- orthorhombic K<sub>2</sub>Li<sub>14</sub>Zr<sub>3</sub>O<sub>14</sub> in Immm, no. 71, at 300 K: DFT (r2SCAN) median mean free path of heat-carrying phonons 23 nm, median speed of heat-carrying phonons 3.5 km/s, median τ of heat-carrying phonons 5.9 ps
- orthorhombic ZnCrTiS<sub>4</sub> in Imma, no. 74: DFT (r2SCAN) average phonon wavenumber 235 cm^-1, Debye temperature Θ<sub>D</sub> based on the mean phonon frequency ⟨ω⟩ 452 K, largest phonon band gap 17 cm^-1, E<sub>ZPE</sub> 43.8 meV atom⁻¹, specific heat at constant volume at 298 K 0.528 J g⁻¹ K⁻¹
- ZrGeO4 in I41/a: DFT (r2SCAN) √⟨u²⟩ per Cartesian component for Zr at 298 K 0.054 Å, √⟨u²⟩ per Cartesian component for Ge at 298 K 0.056 Å, √⟨u²⟩ per Cartesian component for O at 298 K 0.070 Å
- rhombohedral KSb(PO<sub>4</sub>)<sub>2</sub> in R-3, no. 148: DFT (r2SCAN) specific heat at constant volume at 298 K 0.564 J g⁻¹ K⁻¹
- tetragonal BaLa<sub>2</sub>Cr<sub>2</sub>O<sub>7</sub> in I4/mmm, no. 139: r2SCAN+U (remark: without LO-TO splitting) maximum zone-center phonon frequency (no LO-TO splitting) 630 cm^-1
- half-Heusler ScPtSb in F-43m, no. 216: DFT (r2SCAN) effective e<sub>33</sub> along the optimum direction 0.12 C/m², maximum d<sub>33</sub> over all directions 0.9 pC/N, max. piezo charge constant d (shear mode) 1.5 pC/N, unsigned hydrostatic piezo coefficient d<sub>h</sub> 0.0 pC/N, effective g<sub>33</sub> along the optimum direction 5.2 mV m/N, highest electromechanical coupling constant K² (thickness mode) 0.0 %
- monoclinic RbAuBr<sub>3</sub> in C2/m, no. 12: HSE06 with spin–orbit coupling intrinsic electrical conductivity divided by the relaxation time at 600 K 0.0078 ×10¹⁸ per Ω m s, intrinsic electrical conductivity divided by the relaxation time at 900 K 0.15 ×10¹⁸ per Ω m s
- orthorhombic In<sub>2</sub>Te<sub>3</sub> (diindium tritelluride) in Imm2, no. 44, at 600 K: r2SCAN+rVV10 ω at 50% κ<sub>ph</sub> accumulation (100 nm grains) 34 cm^-1, ω at 90% κ<sub>ph</sub> accumulation (100 nm grains) 63 cm^-1
- orthorhombic BaMn<sub>2</sub>O<sub>4</sub>(O<sub>2</sub>)<sub>2</sub> in Fddd, no. 70: DFT (r2SCAN) (remark: without LO-TO splitting) maximum zone-center phonon frequency (no LO-TO splitting) 1142 cm^-1
- ScAgSn in P-62m, holes: HSE06 with spin–orbit coupling thermopower at 300 K for a doping level of 1e+18 cm⁻³ -17 uV/K, thermopower at 300 K for a doping level of 1e+19 cm⁻³ -17 uV/K, thermopower at 300 K for a doping level of 1e+20 cm⁻³ -17 uV/K, thermopower at 300 K for a doping level of 1e+21 cm⁻³ 27 uV/K
- cubic RhAsTe in P2<sub>1</sub>3, no. 198, hole carriers: HSE06 with spin–orbit coupling thermopower at 600 K for a doping level of 1e+18 cm⁻³ 623 uV/K, thermopower at 600 K for a doping level of 1e+19 cm⁻³ 426 uV/K, thermopower at 600 K for a doping level of 1e+20 cm⁻³ 239 uV/K, thermopower at 600 K for a doping level of 1e+21 cm⁻³ 95 uV/K
- Pb2YSbO6 in C2/m: DFT (r2SCAN) (remark: has imaginary modes; without LO-TO splitting) maximum zone-center phonon frequency (no LO-TO splitting) 737 cm^-1
- monoclinic Ag<sub>2</sub>HgSiSe<sub>2</sub>S<sub>2</sub> in C2, no. 5: DFT (r2SCAN) largest thin-film piezoelectric coefficient e<sub>31</sub>,f 0.76 C/m², max. energy harvesting FoM 4.2 GPa
- tetragonal SrAl<sub>2</sub>Te<sub>4</sub> in P4/nbm, no. 125, at 600 K: r2SCAN+rVV10 intragrain lattice thermal conductivity along a for a grain size of 100 nm 0.61 W/(m K), κ<sub>L</sub> along b in a single 100 nm grain 0.61 W/(m K), phonon thermal conductivity in the c direction inside one 100 nm grain 1.3 W/(m K)
- tetragonal Zr<sub>5</sub>Te<sub>4</sub> in I4/m, no. 87, at 600 K: DFT (r2SCAN) (remark: metallic, and in good metals electrons carry most of the heat; by r2SCAN, their part is 8.9 W/(m K) at 300 K; the lattice part leaves out scattering by electrons, so may be too high) κ<sub>ph</sub> ∥ a 2.1 W/(m K), lattice thermal conductivity κ<sub>l</sub> in the b direction 2.1 W/(m K), LTC along the c-axis 3.4 W/(m K)
- orthorhombic SrGeSe<sub>2</sub> in Pmc2<sub>1</sub>, no. 26, conduction-band electrons: r2SCAN with spin–orbit coupling (remark: The undoped crystal's own electrons and holes change the coefficient by 10 μV/K or more up to 10¹⁸ per cm³ at 900 K, and the second set's often at heavier doping and lower temperature too. Those values hang on the gap, and on giving electrons and holes the same relaxation time. r2SCAN usually makes a gap too narrow. HSE06 gives these bands a gap of 1.07 eV) thermopower at 300 K for a doping level of 1e+18 cm⁻³ -379 uV/K, thermopower at 300 K for a doping level of 1e+19 cm⁻³ -190 uV/K, thermopower at 300 K for a doping level of 1e+20 cm⁻³ -56 uV/K
- In3SiF7 in Cm: r2SCAN and r2SCAN+rVV10 RI for light linearly polarised in the direction θ = 42° (from z), φ = 0° (from x) 1.870, index of refraction for b-polarized light 1.989, RI for light linearly polarised in the direction θ = 48° (from z), φ = 180° (from x) 2.030
- tetragonal Cu<sub>2</sub>InBS<sub>4</sub> in I-4, no. 82: DFT (r2SCAN) temperature coefficient of the valence band edge at 300 K (fixed lattice) 0.11 meV/K, VBM ZPR (fixed lattice) 39 meV, phonon-induced shift of the valence band top at T = 300 K in a fixed cell 58 meV
- trigonal ordered ZnSe<sub>0.5</sub>S<sub>0.5</sub> in P3m1, no. 156, at 600 K: DFT (r2SCAN) wavenumber below which vibrational modes carry 50% of the heat current 42 cm^-1, wavenumber below which vibrational modes carry 90% of the heat current 92 cm^-1
- orthorhombic CuMnVO<sub>4</sub> in Cmcm, no. 63: r2SCAN+U average second-order on-site IFC of Cu atoms 82 N/m, average second-order on-site IFC of Mn atoms 120 N/m, average second-order on-site IFC of V atoms 673 N/m, average second-order on-site IFC of O atoms 210 N/m
- monoclinic Bi<sub>2</sub>Cu(SeO<sub>3</sub>)<sub>4</sub> in P2<sub>1</sub>/c, no. 14: r2SCAN and HSE06 ε<sub>∞</sub> 3.77, ε<sub>ionic</sub> 12.2, refractive index (RI) 1.94, birefringence 0.139, R (below E<sub>g</sub>) 0.102, high-frequency polarizability α<sub>∞</sub> 33.9 Å³ per formula unit
- cubic PrTl in Pm-3m, no. 221: DFT (r2SCAN) superconducting Tc at mu* = 0.10 in the absence of 4f moments 0.00 K, superconducting Tc at mu* = 0.16 in the absence of 4f moments 0.00 K
- tetragonal ordered CdSn<sub>0.5</sub>Si<sub>0.5</sub>As<sub>2</sub> in I-4, no. 82, conduction-band electrons: HSE06 with spin–orbit coupling maximum power factor divided by relaxation time at 900 K with a Seebeck coefficient magnitude of at least 100 μV/K 4.9 ×10¹⁰ W/(m K² s)
- LaNi2Si2 in I4/mmm: DFT (r2SCAN) La phonon band center 121 cm^-1, Ni phonon band center 157 cm^-1, Si phonon band center 280 cm^-1
- monoclinic Y<sub>4</sub>SnTe<sub>4</sub> in C2/m, no. 12: r2SCAN with spin–orbit coupling (remark: The undoped crystal's own electrons and holes change the coefficient by 10 μV/K or more up to 10²⁰ per cm³ at 300 K, up to 10²⁰ at 600 K and up to 10²⁰ at 900 K, and the second set's often at heavier doping and lower temperature too. Those values, of which some even have their sign reversed, hang on the overlap, and on giving electrons and holes the same relaxation time. r2SCAN can close a real gap. HSE06 gives these bands no gap) intrinsic Seebeck coefficient along the least conductive principal axis at 300 K -44 uV/K, intrinsic Seebeck coefficient along the least conductive principal axis at 600 K -61 uV/K, intrinsic Seebeck coefficient along the least conductive principal axis at 900 K -68 uV/K
- rhombohedral Ag<sub>3</sub>NSeO<sub>3</sub> in R3c, no. 161, O 1s: hybrid DFT (HSE06) E<sub>B</sub> measured from E<sub>VBM</sub> 528.95 eV
- rhombohedral RaPH in R3m, no. 160: r2SCAN+rVV10 √⟨u²⟩ per Cartesian component for Ra at 0 K 0.038 Å, √⟨u²⟩ per Cartesian component for P at 0 K 0.061 Å, √⟨u²⟩ per Cartesian component for H at 0 K 0.164 Å
- YAg2SbS4 in P2/m: HSE06 with spin–orbit coupling undoped electrical conductivity over relaxation time along the best-conducting direction at 600 K 0.0030 ×10¹⁸ per Ω m s, undoped electrical conductivity over relaxation time along the best-conducting direction at 900 K 0.076 ×10¹⁸ per Ω m s, undoped conductivity-to-relaxation-time ratio in the second most conductive principal direction at 600 K 0.0021 ×10¹⁸ per Ω m s, undoped conductivity-to-relaxation-time ratio in the second most conductive principal direction at 900 K 0.069 ×10¹⁸ per Ω m s, smallest eigenvalue of the σ/τ tensor at zero doping and 600 K 0.0010 ×10¹⁸ per Ω m s, smallest eigenvalue of the σ/τ tensor at zero doping and 900 K 0.032 ×10¹⁸ per Ω m s
- hexagonal KAs<sub>4</sub>O<sub>6</sub>I in P6/mmm, no. 191: hybrid DFT (HSE06) ε<sub>∞</sub> 3.98, refractive index (RI) 2.00, birefringence 0.372, R (below E<sub>g</sub>) 0.110, high-frequency polarizability α<sub>∞</sub> 25.8 Å³ per formula unit
- orthorhombic CN in Pnnm, no. 58, at 300 K: DFT (r2SCAN) wavenumber below which vibrational modes carry 50% of the heat current 261 cm^-1, wavenumber below which vibrational modes carry 90% of the heat current 604 cm^-1
- tellurium-I, hole carriers: HSE06 with spin–orbit coupling thermopower at 900 K for a doping level of 1e+18 cm⁻³ 118 uV/K, thermopower at 900 K for a doping level of 1e+19 cm⁻³ 358 uV/K, thermopower at 900 K for a doping level of 1e+20 cm⁻³ 250 uV/K, thermopower at 900 K for a doping level of 1e+21 cm⁻³ 108 uV/K
- orthorhombic lithium vanadium oxyphosphate: r2SCAN+U √⟨u²⟩ per Cartesian component for Li at 298 K 0.128 Å, √⟨u²⟩ per Cartesian component for V at 298 K 0.062 Å, √⟨u²⟩ per Cartesian component for P at 298 K 0.061 Å, √⟨u²⟩ per Cartesian component for O at 298 K 0.086 Å